Computed values

Within DD-PBE0 on HSE06 geometries, a Ta dopant on a Zr site next to a Cl dopant on an O site in baddeleyite (ZrO2) (charge 0, spin 1, on the O site with 3 Zr at a mean 2.09 Å, about C1 symmetry, nucleus: Zr with 7 O at 2.05 to 2.28 Å, 3.19 Å from the atom with the most spin) (remark: hardly checked against measurements for such a metal; the isotropic part lacks core polarization) is found to have an axial hyperfine parameter b of ⁹¹Zr (defined by A∥ = a + 2b) of -1.06 MHz.

An Y dopant on a Hf site next to a Ta dopant on a Hf site in HfZrO4 in Pc (polar orthorhombic phase, Hf and Zr in alternate (001) planes, charge +1, spin 1/2, about C1 symmetry, nucleus: Zr with 7 O at 2.04 to 2.26 Å, 3.13 Å from the atom with the most spin) was studied in DD-PBE0 on HSE06 geometries (remark: a lower, rearranged state exists; the isotropic part lacks core polarization), where its axial hyperfine parameter b of ⁹¹Zr (defined by A∥ = a + 2b) equals -0.31 MHz.